Simulation summary

Mo(110), with half a layer of O in threefold hollows (2×1), N atom (in C12H30HfN3; bonded to 2 C and Hf; one of 3 alike) of reacted Hf(NEt2)4 (split into C12H30HfN3 (on O) and C4H10N (on Mo)), coverage 0.55 per nm² | RPBE ΔSCF on r2SCAN+rVV10 geometries (remark: its lab check passed, but had no case like this; other products may be lower) | N 1s BE (vs. EF, one-point calibration to experiment) 397.49 eV
Cu(110) (clean surface), N atom (in C2H6N; bonded to 2 C, and to 2 Cu of the surface) of the adsorbed product of the step SiMe3(NMe2) → SiMe3* + NMe2*, surface coverage 0.93 nm⁻² | RPBE ΔSCF on r2SCAN+rVV10 geometries (remark: its lab check passed, but had no case like this; the product may have lower forms) | N 1s BE (vs. EF, one-point calibration to experiment) 397.76 eV
hydroxyl-covered monoclinic ZrO2(001) with a bridging OH density of 7.5 × 10¹⁴ cm⁻², N atom (in C12H29N3Ta; bonded to 2 C and Ta, and to Zr of the surface) of the adsorbed product of the step O-H* + Ta(NtBu)(NEt2)3 → O-Ta(NtBu)(NEt2)2* + HNEt2, surface coverage 0.93 nm⁻² | PBEsol ΔSCF on r2SCAN+rVV10 geometries (remark: its lab check passed, but had no case like this; the product may have lower forms) | N 1s binding energy (referenced to the vacuum level of the adsorbate-free surface, calibrated to one measured line) 402.68 eV
bare TiN(100) surface, surface N atom (bonded to 5 Ti, and to Al of the adsorbate; 0.2 Å above the adsorbate-free surface's top heavy atom; one of 2 alike) beside the adsorbed product of the step AlMe2(OiPr) → AlMe(OiPr)* + Me*, surface coverage 0.86 nm⁻² | RPBE ΔSCF on r2SCAN+rVV10 geometries (remark: its lab check passed, but had no case like this; the program warned about the relaxation's electronic state; the product may have lower forms) | N 1s BE (vs. EF, one-point calibration to experiment) 396.95 eV | XPS chemical shift of N 1s from the substrate component -0.26 eV
amorphous HfO2 with 6.7 OH per nm², N atom (bonded to 2 C and Si) of intact adsorbed SiH2(NMe2)2, coverage 0.84 per nm² | r2SCAN ΔSCF on r2SCAN+rVV10 geometries (remark: its lab check passed, but had no case like this; one small patch, and a learned potential made the glass) | N 1s binding energy (referenced to the vacuum level of the adsorbate-free surface, calibrated to one measured line) 403.37 eV
bare AlN(10-10) surface, N atom (bonded to 2 C and Hf, and to Al of the surface; one of 3 alike) of intact adsorbed Hf(NMe2)4, surface coverage 0.59 nm⁻² | PBEsol ΔSCF on r2SCAN+rVV10 geometries (remark: its lab check passed, but had no case like this; partly dissociated, with a bond stretched by over 18%) | N 1s binding energy (referenced to the vacuum level of the adsorbate-free surface, calibrated to one measured line) 403.71 eV | XPS chemical shift of N 1s from the substrate component 2.36 eV
amorphous Si3N4 with 4.3 F and 4.3 NH per nm², surface N atom (bonded to H and 2 Si, and to W of the adsorbate; 0.7 Å below the adsorbate-free surface's top heavy atom) beside intact adsorbed WF6, coverage 0.86 per nm² | r2SCAN ΔSCF on r2SCAN+rVV10 geometries (remark: its lab check passed, but had no case like this; one small patch, and a learned potential made the glass; the surface is metastable, as it has a lower form; at best metastable, as a reacted form is lower) | N 1s binding energy (referenced to the vacuum level of the adsorbate-free surface, calibrated to one measured line) 403.71 eV | XPS chemical shift of N 1s from the substrate component 0.89 eV | initial-state part of BE(N 1s) − BE(substrate N 1s) 0.81 eV | N 1s XPS shift due to final-state effects, measured from the substrate's own peak 0.08 eV
bare GaAs(110), N atom (bonded to 2 C, and to Ga of the surface) of intact adsorbed Sn(NMe2)4, coverage 0.74 per nm² | HSE06 ΔSCF on r2SCAN+rVV10 geometries (remark: its lab check passed, but had no case like this; partly dissociated, with a bond stretched by over 18%) | N 1s binding energy (referenced to the vacuum level of the adsorbate-free surface, calibrated to one measured line) 403.05 eV